Relaxed structures from a DFT study of an As vacancy near the interface of Al2O3 on cation-terminated In0.5Ga0.5As(001)

They can include metastable forms and reference structures, such as a clean host or a free molecule. Learned potentials proposed many of the starting structures, and made any amorphous part.

A periodic cell (Al58As47Ga28H2In28O98, net moment 1 μB), relaxed in r2SCAN:
261
Lattice="11.849 0 0 0 11.7451 0 0.4268 0.5867 31.418" pbc="T T T"
In 6.536 5.648 0.026
In 0.476 0.132 0.066
Ga 9.104 3.154 0.107
O 7.888 10.617 0.137
Ga 2.668 3.338 0.249
In 11.44 6.644 0.287
In 6.15 0.093 0.463
Ga 2.926 9.204 0.873
Ga 8.99 9.304 0.861
As 4.387 4.778 1.531
As 7.656 1.846 1.682
As 10.27 4.741 1.669
As 1.69 1.699 1.836
As 7.545 7.498 1.754
As 1.548 7.529 1.87
As 10.559 10.816 1.898
As 4.435 10.673 2.024
In 0.058 3.247 3.136
In 5.923 3.31 3.102
Ga 9.042 0.406 3.248
Ga 3.114 6.13 3.201
Ga 8.901 6.113 3.253
In 6.023 9.007 3.291
Ga 3.023 0.401 3.415
In 0.099 9.193 3.371
As 1.702 4.673 4.641
As 7.652 10.585 4.641
As 10.328 1.879 4.747
As 7.544 4.662 4.708
As 4.346 7.648 4.743
As 10.313 7.616 4.69
As 4.462 1.848 4.762
As 1.677 10.669 4.859
In 11.93 6.124 6.122
Ga 8.982 9.124 6.145
In 6.058 0.291 6.157
Ga 3.001 3.249 6.194
Ga 8.946 3.265 6.222
In 6.014 6.196 6.162
Ga 3.055 9.178 6.216
In 11.918 0.46 6.307
As 4.435 4.669 7.648
As 1.632 7.679 7.601
As 7.596 7.686 7.625
As 10.339 10.58 7.636
As 7.614 1.758 7.674
As 10.349 4.705 7.66
As 4.42 10.632 7.668
As 1.636 1.969 7.832
Ga 3.338 6.467 8.8
Ga 9.006 0.296 9.125
Ga 3.04 0.365 9.128
Ga 9.002 6.219 9.059
In 6.029 9.159 9.121
In 6.032 3.214 9.182
In 11.884 9.106 9.158
In 0.14 3.586 9.465
As 4.375 1.803 10.629
As 10.389 1.76 10.577
As 7.679 4.71 10.554
As 10.431 7.494 10.613
As 4.462 7.603 10.599
As 7.664 10.544 10.601
As 1.673 10.582 10.553
In 0.303 5.632 11.694
In 6.037 0.293 12.04
Ga 9.011 3.199 12.041
Ga 2.93 3.334 12.035
Ga 2.951 9.014 11.973
Ga 9.019 8.987 12.029
In 11.936 0.27 12.089
In 6.081 6.093 12.085
As 4.39 10.458 13.342
As 1.611 7.422 13.35
As 1.672 1.794 13.518
As 7.635 1.782 13.5
As 4.445 4.636 13.513
As 10.429 4.624 13.497
As 10.337 10.455 13.487
As 7.674 7.57 13.567
Ga 3.083 11.964 14.754
Ga 3.065 6.114 14.897
In 11.841 8.864 14.945
In 5.998 9.112 14.889
Ga 9.008 12.001 14.885
In 5.996 3.163 15.033
Ga 9.075 6.05 15.024
In 11.925 3.183 15.11
As 1.601 10.615 16.156
As 4.5 1.439 16.331
As 7.468 10.743 16.295
As 4.506 7.537 16.369
As 10.378 1.541 16.498
As 7.7 4.523 16.509
As 1.785 4.689 16.463
As 10.41 7.414 16.659
Ga 2.915 9.029 17.401
Ga 8.779 9.094 17.475
Ga 3.075 2.892 17.615
In 6.447 6.416 17.771
In 0.45 0.435 17.995
Ga 8.902 2.792 18.001
O 1.547 7.98 18.153
In 6.095 0.377 18.274
In 0.532 6.16 18.288
O 7.4 8.142 18.369
O 1.63 2.092 18.571
O 7.861 1.479 18.921
O 4.345 3.32 18.93
H 9.673 3.668 19.022
O 2.822 10.021 19.072
O 8.768 10.149 19.102
O 3.379 6.013 19.5
O 4.355 0.691 19.599
Al 1.371 8.973 19.579
Al 7.242 9.281 19.736
O 5.744 10.233 19.656
O 0.75 4.605 19.755
Al 4.592 4.831 19.769
O 6.085 5.823 19.772
O 11.521 9.325 19.823
O 11.681 11.751 19.937
Al 1.174 2.934 20.057
Al 10.211 10.63 20.111
Al 4.058 10.776 20.133
O 11.823 6.951 20.464
Al 4.399 2.24 20.567
Al 8.038 1.468 20.74
O 11.493 2.488 20.818
O 6.3 2.201 20.892
O 2.295 8.318 20.941
Al 3.124 6.808 20.985
O 9.602 0.481 21.104
O 2.624 2.92 21.078
Al 0.492 5.501 21.237
O 7.226 8.201 21.179
Al 6.226 6.707 21.341
Al 11.035 8.331 21.327
O 4.777 4.023 21.361
O 9.619 9.532 21.4
O 8.596 3.09 21.494
Al 11.456 0.827 21.612
O 3.221 10.616 21.792
Al 10.326 3.275 21.938
Al 6.738 3.686 21.899
O 7.372 11.925 21.919
O 2.155 5.654 21.984
O 4.58 6.926 21.973
O 4.333 1.2 22.171
O 10.992 4.9 22.224
O 6.959 5.436 22.345
O 1.276 0.916 22.382
Al 3.101 4.071 22.427
O 9.924 7.384 22.464
Al 8.523 8.549 22.485
O 0.365 9.045 22.515
Al 2.184 9.245 22.461
Al 6.013 1.089 22.607
Al 9.008 11.491 22.801
Al 2.902 12.103 22.813
O 10.891 11.437 23.018
O 11.038 2.323 23.257
O 6.551 2.698 23.353
Al 10.313 6.019 23.478
O 1.636 3.74 23.603
O 2.908 8.095 23.628
O 4.189 4.748 23.688
O 8.579 9.96 23.66
Al 1.063 2.054 23.785
Al 3.833 6.555 23.789
O 7.628 7.686 23.824
Al 11.832 10.218 23.809
O 8.864 1.163 23.95
Al 7.307 5.983 24.031
O 1.817 10.326 24.062
O 8.981 5.172 24.233
O 6.197 0.462 24.377
O 2.824 1.28 24.355
O 11.779 6.353 24.44
Al 7.359 1.779 24.599
Al 1.212 5.099 24.724
O 5.301 6.805 24.731
Al 10.338 1.68 24.901
Al 8.197 8.939 25.09
Al 2.426 8.974 25.092
O 12.116 1.446 25.234
Al 5.062 4.662 25.241
O 6.826 4.789 25.245
O 2.658 5.934 25.248
O 11.044 9.554 25.234
O 6.374 9.544 25.388
O 9.491 7.564 25.555
Al 8.56 4.143 25.711
Al 11.424 7.765 25.702
O 10.259 3.358 25.788
Al 3.716 1.465 25.88
Al 5.417 8.156 25.887
Al 6.1 11.226 25.855
O 4.648 3.033 25.966
O 7.852 2.521 26.067
O 1.266 8.311 26.212
O 3.749 8.753 26.217
O 9.771 0.499 26.277
O 1.058 4.303 26.311
O 4.595 11.807 26.542
O 8.608 9.701 26.691
Al 10.306 10.506 26.695
Al 0.762 1.049 26.843
O 4.554 5.366 26.91
Al 2.64 5.108 27.02
O 2.417 1.493 27.124
Al 11.441 3.669 27.094
O 11.158 6.572 27.059
Al 9.393 6.656 27.061
O 6.583 7.478 27.088
O 12.118 11.175 27.066
O 6.968 12.05 27.211
O 8.741 5.044 27.257
Al 8.48 1.278 27.369
Al 2.617 8.099 27.6
Al 4.879 3.667 27.737
O 11.573 2.072 27.875
O 1.936 6.455 27.985
Al 7.64 8.845 28.033
Al 5.612 6.338 28.135
O 3.124 3.814 28.212
O 10.831 9.458 28.216
O 4.177 7.566 28.422
O 6.063 9.72 28.446
Al 5.432 12.104 28.357
O 4.934 2.095 28.473
O 8.818 2.669 28.542
O 6.286 4.619 28.483
Al 12.125 6.214 28.458
O 8.875 7.47 28.471
Al 12.223 10.42 28.626
Al 8.031 4.224 28.725
O 11.765 4.501 28.691
O 1.971 9.527 28.697
Al 3.1 1.958 28.757
O 9.25 12.055 28.827
O 3.725 11.905 29.148
Al 10.572 1.418 29.232
Al 5.203 8.574 29.44
Al 9.998 8.484 29.466
O 8.441 9.508 29.524
O 11.447 7.194 29.692
O 11.763 11.78 29.727
O 6.197 7.123 29.754
Al 3.034 10.479 29.769
Al 8.085 11.167 29.794
O 6.528 12.034 29.841
O 1.74 2.144 29.925
Al 0.652 3.547 30.025
O 8.338 4.76 30.441
O 10.903 2.688 30.577
O 4.189 9.39 30.6
H 4.146 3.289 30.704
O 1.496 4.669 31.071
O 10.466 8.837 31.185
O 2.148 10.796 31.255

A periodic cell (Al58As47Ga28H2In28O98, charge +1), relaxed in r2SCAN:
261
Lattice="11.849 0 0 0 11.7451 0 0.4268 0.5867 31.418" pbc="T T T"
In 6.548 5.644 0.019
In 0.479 0.135 0.051
Ga 9.117 3.156 0.105
O 7.895 10.618 0.134
Ga 2.672 3.335 0.236
In 11.453 6.648 0.282
In 6.16 0.097 0.456
Ga 2.934 9.208 0.868
Ga 9 9.308 0.853
As 4.404 4.773 1.533
As 7.668 1.848 1.682
As 10.281 4.747 1.668
As 7.558 7.497 1.749
As 1.698 1.698 1.827
As 1.558 7.532 1.869
As 10.568 10.82 1.896
As 4.445 10.678 2.018
In 0.073 3.254 3.119
In 5.948 3.316 3.103
Ga 9.052 0.411 3.242
Ga 3.129 6.131 3.189
Ga 8.914 6.118 3.247
In 6.034 9.009 3.274
Ga 3.035 0.407 3.401
In 0.11 9.198 3.362
As 1.715 4.675 4.635
As 7.661 10.588 4.635
As 10.344 1.891 4.741
As 7.574 4.665 4.721
As 10.324 7.622 4.689
As 4.356 7.654 4.732
As 4.473 1.854 4.754
As 1.688 10.681 4.851
In 6.067 0.299 6.138
In 0.093 6.126 6.106
In 6.021 6.202 6.142
Ga 8.991 9.132 6.133
Ga 3.013 3.25 6.181
Ga 8.986 3.274 6.234
Ga 3.067 9.186 6.194
In 11.928 0.471 6.29
As 4.435 4.682 7.64
As 1.638 7.693 7.58
As 7.603 7.688 7.611
As 10.344 10.598 7.624
As 7.623 1.768 7.663
As 10.402 4.71 7.696
As 4.431 10.636 7.653
As 1.644 1.98 7.832
Ga 3.336 6.485 8.777
Ga 9.01 6.23 9.037
Ga 3.012 0.335 9.095
Ga 9.021 0.321 9.109
In 6.071 3.266 9.149
In 11.889 9.117 9.125
In 6.04 9.165 9.101
In 0.21 3.61 9.509
As 1.675 10.571 10.547
As 4.449 1.745 10.56
As 10.402 1.791 10.569
As 7.706 4.721 10.553
As 10.396 7.547 10.589
As 4.462 7.616 10.583
As 7.682 10.55 10.579
In 0.205 5.741 11.701
In 11.907 0.242 12.046
Ga 9.017 3.202 12.048
In 6.1 6.121 12.041
Ga 2.959 9.015 11.973
Ga 9.002 9.008 12.036
In 6.08 0.256 12.054
Ga 3.273 2.933 12.301
As 1.601 7.437 13.347
As 4.385 10.465 13.345
As 7.635 1.791 13.503
As 10.406 4.647 13.505
As 4.449 4.669 13.495
As 10.327 10.464 13.496
As 1.61 1.752 13.553
As 7.658 7.582 13.57
Ga 3.082 11.941 14.787
Ga 3.016 6.112 14.911
In 5.991 9.125 14.9
Ga 9.002 12.012 14.897
In 5.994 3.161 15.047
Ga 9.051 6.063 15.035
In 11.824 8.865 14.956
In 11.902 3.24 15.141
As 1.584 10.61 16.168
As 4.497 1.438 16.336
As 7.463 10.754 16.303
As 4.495 7.533 16.354
As 10.38 1.553 16.498
As 7.68 4.538 16.512
As 1.78 4.697 16.492
As 10.397 7.415 16.666
Ga 2.911 9.023 17.405
Ga 8.774 9.101 17.483
Ga 3.076 2.887 17.63
In 6.429 6.428 17.785
In 0.442 0.441 18.01
Ga 8.894 2.795 18.008
O 1.536 7.987 18.151
In 6.099 0.377 18.298
In 0.516 6.174 18.324
O 7.386 8.154 18.366
O 1.625 2.095 18.571
O 7.867 1.48 18.922
O 4.35 3.321 18.927
H 9.658 3.701 19.007
O 2.83 10.017 19.067
O 8.767 10.153 19.102
O 3.38 6.013 19.497
O 4.348 0.693 19.59
Al 1.372 8.981 19.582
Al 7.244 9.285 19.747
O 5.749 10.245 19.656
O 0.751 4.603 19.759
Al 4.591 4.829 19.776
O 6.082 5.824 19.774
O 11.52 9.324 19.822
O 11.682 11.752 19.942
Al 1.173 2.931 20.066
Al 10.211 10.631 20.121
Al 4.058 10.778 20.137
O 11.816 6.942 20.458
Al 4.402 2.236 20.576
Al 8.04 1.465 20.749
O 11.486 2.489 20.811
O 6.301 2.196 20.887
O 2.292 8.313 20.937
Al 3.125 6.805 20.987
O 9.601 0.477 21.105
O 2.627 2.918 21.077
Al 0.491 5.496 21.246
O 7.224 8.199 21.18
Al 6.227 6.705 21.349
Al 11.032 8.327 21.328
O 4.779 4.016 21.362
O 9.615 9.524 21.395
O 8.596 3.088 21.491
Al 11.452 0.836 21.631
O 3.218 10.609 21.785
Al 10.323 3.276 21.94
Al 6.738 3.68 21.901
O 7.371 11.918 21.917
O 2.155 5.651 21.982
O 4.58 6.922 21.972
O 4.334 1.184 22.166
O 10.992 4.897 22.229
O 6.959 5.43 22.346
O 1.279 0.914 22.38
Al 3.099 4.069 22.432
O 9.925 7.379 22.462
Al 8.524 8.543 22.488
O 0.365 9.04 22.513
Al 2.183 9.239 22.461
Al 6.013 1.076 22.615
Al 9.006 11.487 22.808
Al 2.9 12.092 22.818
O 10.89 11.428 23.018
O 11.04 2.305 23.243
O 6.55 2.688 23.352
Al 10.313 6.02 23.485
O 1.634 3.738 23.601
O 2.91 8.091 23.626
O 4.191 4.743 23.688
O 8.58 9.954 23.661
Al 1.073 2.049 23.788
Al 3.834 6.551 23.796
O 7.629 7.679 23.823
Al 11.834 10.213 23.81
O 8.863 1.163 23.949
Al 7.306 5.978 24.034
O 1.822 10.326 24.054
O 8.98 5.165 24.231
O 6.198 0.455 24.379
O 2.827 1.28 24.354
O 11.784 6.352 24.438
Al 7.357 1.776 24.604
Al 1.214 5.098 24.727
O 5.306 6.798 24.732
Al 10.34 1.674 24.899
Al 8.199 8.932 25.092
Al 2.431 8.974 25.091
O 12.119 1.443 25.231
Al 5.065 4.657 25.242
O 6.828 4.78 25.245
O 2.663 5.931 25.248
O 11.047 9.549 25.234
O 6.378 9.538 25.389
O 9.494 7.557 25.551
Al 8.563 4.138 25.709
Al 11.43 7.763 25.702
O 10.264 3.353 25.78
Al 3.719 1.461 25.881
Al 5.421 8.15 25.889
Al 6.101 11.218 25.857
O 4.651 3.028 25.966
O 7.855 2.516 26.073
O 1.272 8.31 26.209
O 3.755 8.75 26.215
O 9.773 0.494 26.273
O 1.062 4.3 26.311
O 4.597 11.803 26.543
O 8.613 9.694 26.693
Al 10.31 10.501 26.696
Al 0.763 1.048 26.843
O 4.56 5.361 26.912
Al 2.645 5.105 27.022
O 2.418 1.491 27.122
Al 11.442 3.668 27.09
O 11.163 6.571 27.058
Al 9.398 6.651 27.059
O 6.589 7.472 27.088
O 12.119 11.173 27.064
O 6.969 12.045 27.21
O 8.752 5.036 27.256
Al 8.483 1.268 27.366
Al 2.622 8.097 27.599
Al 4.885 3.663 27.738
O 11.575 2.073 27.874
O 1.941 6.453 27.985
Al 7.646 8.837 28.035
Al 5.619 6.333 28.135
O 3.129 3.81 28.213
O 10.836 9.455 28.216
O 4.183 7.565 28.42
O 6.073 9.716 28.449
Al 5.434 12.103 28.356
O 4.939 2.092 28.474
O 8.842 2.66 28.546
O 6.297 4.612 28.482
Al 12.13 6.213 28.456
O 8.882 7.462 28.472
Al 12.224 10.422 28.626
Al 8.042 4.216 28.723
O 11.767 4.501 28.689
O 1.972 9.525 28.697
Al 3.104 1.956 28.754
O 9.25 12.044 28.82
O 3.727 11.904 29.148
Al 10.558 1.43 29.224
Al 5.208 8.571 29.44
Al 10.005 8.48 29.464
O 8.446 9.498 29.531
O 11.452 7.19 29.692
O 11.76 11.785 29.723
O 6.201 7.118 29.755
Al 3.036 10.477 29.765
Al 8.085 11.158 29.789
O 6.532 12.033 29.84
O 1.75 2.147 29.929
Al 0.657 3.548 30.02
O 8.347 4.755 30.44
O 10.909 2.69 30.579
O 4.193 9.389 30.599
H 4.164 3.302 30.698
O 1.499 4.67 31.072
O 10.479 8.838 31.185
O 2.151 10.797 31.254

A periodic cell (Al58As47Ga28H2In28O98, charge -1), relaxed in r2SCAN:
261
Lattice="11.849 0 0 0 11.7451 0 0.4268 0.5867 31.418" pbc="T T T"
In 6.518 5.66 0.043
In 0.475 0.138 0.091
Ga 9.091 3.163 0.114
O 7.882 10.621 0.145
Ga 2.667 3.36 0.261
In 11.419 6.646 0.3
In 6.138 0.091 0.476
Ga 2.917 9.207 0.884
Ga 8.979 9.306 0.878
As 4.381 4.783 1.546
As 7.643 1.853 1.684
As 10.244 4.746 1.684
As 1.677 1.727 1.84
As 7.53 7.505 1.766
As 1.54 7.523 1.867
As 10.552 10.814 1.906
As 4.419 10.682 2.037
In 5.925 3.321 3.131
In 0.055 3.276 3.162
Ga 3.094 6.125 3.228
Ga 9.03 0.41 3.251
Ga 8.865 6.112 3.286
In 6 9.003 3.311
Ga 3.003 0.425 3.425
In 0.093 9.184 3.381
As 7.634 10.59 4.639
As 10.311 1.893 4.741
As 1.695 4.678 4.684
As 10.305 7.603 4.693
As 4.441 1.872 4.778
As 7.498 4.687 4.763
As 4.331 7.638 4.755
As 1.675 10.669 4.845
Ga 8.959 9.109 6.133
In 6.037 0.303 6.154
Ga 8.941 3.281 6.232
In 0.097 6.173 6.177
Ga 3.021 9.155 6.225
In 11.905 0.451 6.275
Ga 3.033 3.287 6.276
In 5.895 6.156 6.273
As 1.67 7.688 7.631
As 7.59 7.658 7.612
As 10.29 10.61 7.599
As 7.58 1.782 7.672
As 10.386 4.674 7.682
As 4.426 10.607 7.652
As 1.626 1.921 7.82
As 4.246 4.791 7.822
Ga 9.016 6.204 9.044
Ga 2.997 0.292 9.1
Ga 8.953 0.284 9.113
In 5.992 3.314 9.108
In 6.024 9.123 9.113
In 11.861 9.118 9.053
Ga 2.779 6.262 9.39
In 11.964 3.442 9.508
As 4.46 1.713 10.547
As 7.686 4.703 10.544
As 1.675 10.518 10.545
As 10.316 1.698 10.586
As 10.471 7.493 10.561
As 4.478 7.635 10.571
As 7.684 10.489 10.577
In 0.669 5.758 11.228
In 6.119 0.25 12.04
In 6.098 6.164 12.007
Ga 9.053 8.948 12.017
Ga 3.028 9.001 11.994
In 11.919 11.953 12.021
Ga 9.072 3.258 12.056
Ga 3.286 2.906 12.284
As 10.563 4.783 13.333
As 1.621 7.416 13.318
As 4.41 10.494 13.358
As 1.609 1.739 13.538
As 7.671 1.805 13.486
As 4.466 4.66 13.468
As 10.343 10.436 13.494
As 7.692 7.553 13.573
Ga 3.083 11.944 14.783
Ga 3.027 6.109 14.878
In 11.853 8.826 14.924
In 6.014 9.108 14.871
Ga 9.019 12.008 14.873
In 6.009 3.153 15.012
In 11.874 3.294 15.039
Ga 9.122 5.998 14.961
As 1.589 10.596 16.161
As 4.498 1.452 16.331
As 4.512 7.522 16.342
As 7.48 10.742 16.289
As 10.394 1.583 16.456
As 7.702 4.523 16.485
As 1.78 4.686 16.459
As 10.399 7.396 16.646
Ga 2.922 9.011 17.39
Ga 8.787 9.086 17.464
Ga 3.074 2.902 17.611
In 6.452 6.413 17.756
In 0.439 0.459 17.967
Ga 8.895 2.797 17.973
O 1.556 7.969 18.156
In 6.105 0.377 18.257
In 0.495 6.169 18.264
O 7.404 8.139 18.364
O 1.635 2.096 18.573
O 7.868 1.481 18.913
O 4.346 3.324 18.931
H 9.665 3.67 19.001
O 2.84 10.008 19.067
O 8.776 10.144 19.097
O 3.397 6.02 19.498
O 4.365 0.691 19.596
Al 1.382 8.973 19.573
O 0.751 4.616 19.746
Al 7.248 9.28 19.726
O 5.751 10.231 19.656
Al 4.605 4.835 19.765
O 6.1 5.822 19.77
O 11.536 9.336 19.829
O 11.677 11.764 19.916
Al 1.177 2.945 20.052
Al 10.217 10.633 20.101
Al 4.067 10.775 20.125
O 11.819 6.959 20.466
Al 4.403 2.244 20.559
Al 8.043 1.476 20.73
O 11.499 2.497 20.821
O 6.306 2.209 20.886
O 2.297 8.32 20.943
Al 3.131 6.812 20.98
O 9.606 0.488 21.097
O 2.626 2.927 21.076
Al 0.494 5.509 21.228
O 7.233 8.205 21.175
Al 6.232 6.711 21.335
Al 11.041 8.34 21.329
O 4.782 4.028 21.36
O 9.626 9.54 21.398
O 8.602 3.097 21.49
Al 11.462 0.828 21.593
O 3.222 10.623 21.787
Al 10.33 3.282 21.939
Al 6.742 3.693 21.894
O 7.378 11.934 21.913
O 2.158 5.66 21.978
O 4.586 6.934 21.97
O 4.337 1.208 22.167
O 10.995 4.909 22.22
O 6.963 5.443 22.345
O 1.277 0.923 22.376
Al 3.104 4.078 22.422
O 9.927 7.393 22.466
Al 8.527 8.557 22.481
O 0.369 9.05 22.521
Al 2.187 9.252 22.459
Al 6.018 1.095 22.6
Al 9.016 11.498 22.792
Al 2.904 12.113 22.808
O 10.899 11.444 23.006
O 11.039 2.341 23.265
O 6.557 2.703 23.347
Al 10.315 6.025 23.476
O 1.639 3.747 23.601
O 2.913 8.105 23.626
O 4.191 4.757 23.686
O 8.582 9.969 23.655
Al 1.059 2.062 23.781
Al 3.836 6.564 23.786
O 7.631 7.695 23.822
Al 11.836 10.229 23.808
O 8.873 1.166 23.945
Al 7.306 5.993 24.031
O 1.821 10.336 24.061
O 8.981 5.181 24.234
O 6.203 0.467 24.371
O 2.825 1.29 24.351
O 11.778 6.36 24.44
Al 7.367 1.782 24.589
Al 1.211 5.105 24.722
O 5.303 6.818 24.727
Al 10.338 1.692 24.906
Al 8.198 8.95 25.087
Al 2.427 8.982 25.09
O 12.117 1.449 25.232
Al 5.061 4.67 25.241
O 6.823 4.799 25.243
O 2.656 5.944 25.242
O 11.045 9.566 25.233
O 6.374 9.555 25.384
O 9.492 7.577 25.556
Al 8.558 4.154 25.715
Al 11.423 7.774 25.702
O 10.26 3.371 25.794
Al 3.715 1.475 25.879
Al 5.417 8.167 25.886
Al 6.103 11.238 25.855
O 4.646 3.043 25.964
O 7.856 2.528 26.054
O 1.265 8.322 26.209
O 3.749 8.761 26.216
O 9.769 0.511 26.282
O 1.057 4.31 26.308
O 4.596 11.817 26.536
O 8.607 9.715 26.685
Al 10.305 10.517 26.696
Al 0.762 1.056 26.842
O 4.549 5.379 26.905
Al 2.637 5.119 27.018
O 2.416 1.503 27.121
Al 11.442 3.677 27.099
O 11.157 6.583 27.061
Al 9.391 6.67 27.063
O 6.58 7.489 27.085
O 12.119 11.182 27.068
O 6.969 12.062 27.211
O 8.732 5.063 27.256
Al 8.478 1.297 27.377
Al 2.617 8.109 27.603
Al 4.874 3.678 27.738
O 11.568 2.076 27.872
O 1.931 6.465 27.981
Al 7.635 8.862 28.032
Al 5.608 6.353 28.138
O 3.121 3.824 28.207
O 10.83 9.469 28.215
O 4.174 7.576 28.423
O 6.052 9.729 28.435
Al 5.433 12.113 28.361
O 4.93 2.103 28.467
O 8.78 2.69 28.531
O 6.274 4.636 28.482
Al 12.122 6.224 28.465
O 8.87 7.488 28.469
Al 12.226 10.424 28.627
Al 8.017 4.245 28.731
O 11.765 4.509 28.691
O 1.974 9.535 28.696
Al 3.096 1.969 28.761
O 9.255 12.079 28.838
O 3.723 11.913 29.145
Al 10.602 1.407 29.247
Al 5.2 8.586 29.443
Al 9.992 8.498 29.469
O 8.437 9.532 29.512
O 11.441 7.207 29.693
O 11.776 11.778 29.732
O 6.198 7.138 29.753
Al 3.034 10.49 29.776
Al 8.089 11.188 29.805
O 6.527 12.043 29.843
O 1.729 2.15 29.916
Al 0.649 3.557 30.034
O 8.33 4.777 30.442
O 10.899 2.694 30.572
O 4.189 9.402 30.603
H 4.124 3.299 30.696
O 1.495 4.688 31.064
O 10.449 8.845 31.186
O 2.145 10.804 31.257
